First-principles data

- BaSi (barium monosilicide) (Cmcm): optB86b-vdW density 4.49 g/cm³, energy above competing phases -26 meV/atom, states at Fermi level 0.32 per eV per atom [observed: density = 4.433 g/cm³ (X-ray)]
- Sc₅Si₂S₂ (Cmce): r2SCAN meta-GGA density 3.51 g/cm³, energy above competing phases 78 meV/atom, cohesive energy 5.26 eV/atom, states at Fermi level 0.66 per eV per atom